Ti₀.₅Nb₁.₅AlC in P6₃/mmc, #194, substitutionally disordered alloy
functional: r2SCAN
alloy mixing energy E_mix: -14.6 meV atom⁻¹
regular-solution interaction parameter: -0.156 eV per shared site
crystallographic density Dx: 5.85 g/cm3
relative excess volume V^E/V_Vegard: -0.1 %

Mo₃Si₀.₇₅Ga₀.₂₅ in Pm-3n, #223, substitutionally disordered alloy
functional: r2SCAN
alloy mixing energy E_mix: -2.5 meV atom⁻¹
regular-solution interaction parameter: -0.054 eV per shared site
crystallographic density Dx: 9.22 g/cm3
relative excess volume V^E/V_Vegard: 0.0 %

Sb2S1.5Se1.5 in Pnma, random alloy
functional: r2SCAN+rVV10
alloy mixing energy E_mix: 5.7 meV atom⁻¹
regular-solution interaction parameter: 0.038 eV per shared site
crystallographic density Dx: 5.16 g/cm3
relative excess volume V^E/V_Vegard: 0.6 %

Ca₀.₃₇₅Gd₀.₆₂₅TiO₃ in Pnma, #62, substitutionally disordered alloy
functional: r2SCAN+U
alloy mixing energy E_mix: 0.3 meV atom⁻¹
regular-solution interaction parameter: 0.007 eV per shared site
spin magnetisation per atom: 0.75 μ_B/atom
crystallographic density Dx: 5.97 g/cm3
relative excess volume V^E/V_Vegard: 0.3 %